With PBEsol ΔSCF on r2SCAN+rVV10 geometries, we obtain for a Si atom (in H2ISi; bonded to 2 H and I, and to O of the surface) of reacted SiH2I2 (split into H2ISi (on O and Zn) and I (on Zn)) on bare wurtzite ZnO(10-10) (coverage 0.75 per nm²) (remark: its lab check passed, but had no case like this; other products may be lower) a Si 2p3/2 core ionization energy (relative to the vacuum level of the surface with no adsorbate, calibrated using one experimental peak) of 106.88 eV.

With HSE06 ΔSCF on r2SCAN+rVV10 geometries, we obtain for a Si atom (in C5H12CuSi; bonded to 4 C) of the adsorbed product of the step O-H* + Cu(hfac)(vtms) → O-Cu(vtms)* + Hhfac (vtms = vinyltrimethylsilane) on monoclinic HfO2(-111) hydroxylated to 2.3 bridged and 2.3 terminal OH groups/nm² (at a coverage of 0.76/nm²) (remark: its lab check passed, but had no case like this; the product may have lower forms) a Si 2p3/2 core ionization energy (relative to the vacuum level of the surface with no adsorbate, calibrated using one experimental peak) of 105.46 eV.

Calculations on a surface Si atom (bonded to 3 N, and to I of the adsorbate; 0.4 Å below the adsorbate-free surface's top heavy atom; one of 2 alike) beside intact adsorbed SiH2I2 on clean β-Si3N4(0001) surface (at a coverage of 0.67/nm²) with r2SCAN ΔSCF on r2SCAN+rVV10 geometries (remark: its lab check passed, but had no case like this; the surface is metastable, as it has a lower form; at best metastable, as a reacted form is lower) yield a Si 2p3/2 core ionization energy (relative to the vacuum level of the surface with no adsorbate, calibrated using one experimental peak) of 106.89 eV, a Si 2p3/2 relative binding energy (substrate line set to zero) of 0.08 eV, an initial-state Si 2p3/2 chemical shift referenced to the substrate signal of 0.29 eV and a screening component of the substrate-referenced silicon 2p3/2 binding-energy shift of -0.21 eV.

With HSE06 ΔSCF on r2SCAN+rVV10 geometries, we obtain for a Si atom (in a molecule with no bond to the surface; bonded to N and 3 C) of intact adsorbed trimethyl(pyrrolidino)silane on hydroxylated α-Al2O3 (0001) facet with bridge-bonded OH at a surface concentration of 15.3/nm² (at a coverage of 0.73/nm²) (remark: its lab check passed, but had no case like this) a Si 2p3/2 core ionization energy (relative to the vacuum level of the surface with no adsorbate, calibrated using one experimental peak) of 105.10 eV.

With r2SCAN ΔSCF on r2SCAN+rVV10 geometries, we obtain for a surface Si atom (bonded to 3 Si, and to Cl of the adsorbate; 1.2 Å below the adsorbate-free surface's top heavy atom) beside reacted MoO2Cl2 (split into ClMoO2 (on Si) and Cl (on Si)) on bare Si(111), with adatoms and rest atoms (2×2) (at a coverage of 0.65/nm²) (remark: its lab check passed, but had no case like this; the real surface's full reconstruction is left out; other products may be lower; less sure, as electrons probably drifted into a level that the hole pulls down) a Si 2p3/2 core ionization energy (relative to the vacuum level of the surface with no adsorbate, calibrated using one experimental peak) of 104.95 eV, a Si 2p3/2 relative binding energy (substrate line set to zero) of 0.87 eV and a screening component of the substrate-referenced silicon 2p3/2 binding-energy shift of 0.26 eV.

With HSE06 ΔSCF on r2SCAN+rVV10 geometries, we obtain for a surface Si atom (bonded to Si and 2 Ge, and to Cl of the adsorbate; 0.7 Å below the adsorbate-free surface's top heavy atom) beside intact adsorbed ZrCl4 on bare Si0.5Ge0.5(100) slab with surface dimers buckled in a p(2 × 2) pattern (at a coverage of 0.82/nm²) (remark: its lab check passed, but had no case like this; one random arrangement of the alloy) a Si 2p3/2 core ionization energy (relative to the vacuum level of the surface with no adsorbate, calibrated using one experimental peak) of 104.96 eV and a Si 2p3/2 relative binding energy (substrate line set to zero) of 0.73 eV.